* HfSe<sub>4</sub> [P4/mcc]: HISS average volume per atom 24.3 Å^3/atom
* ordered SrNi<sub>2</sub>Mg<sub>0.5</sub>Zn<sub>2.5</sub> [Cmmm]: DFT (PBEsol) average volume per atom 16.6 Å^3/atom
* Zn4Al3 [P63/m]: SevenNet-l3i5 (machine-learned potential) average volume per atom 16.1 Å^3/atom
* Y<sub>3</sub>Ag<sub>3</sub>Si<sub>2</sub>Ge [P-62m]: PET-OMat-S (machine-learned potential) average volume per atom 20.5 Å^3/atom
* Ta3Mo3C5N [P2]: DFT (PBEsol) average volume per atom 10.6 Å^3/atom
* ordered In<sub>0.5</sub>Al<sub>0.5</sub>As<sub>0.5</sub>Sb<sub>0.5</sub> [Pmn2<sub>1</sub>]: DFT (PBEsol) average volume per atom 28.5 Å^3/atom
* RbInSeS [P2/m]: SevenNet-l3i5 (machine-learned potential) average volume per atom 27.9 Å^3/atom
* Bi<sub>3</sub>GaS<sub>3</sub>Te<sub>2</sub>Se [Pm]: rev-vdW-DF2 average volume per atom 28.6 Å^3/atom